{"compound": "Ca₃NF₃", "space_group": "Pm3̄m", "method": "r2SCAN", "lowest zone-centre optic mode frequency (negative when imaginary) [cm^-1]": 138.1, "average κ_L at 300 K [W m⁻¹ K⁻¹]": 14.05, "isotropic average of the lattice thermal conductivity tensor at 300 K in the absence of isotopic disorder [W m⁻¹ K⁻¹]": 14.19}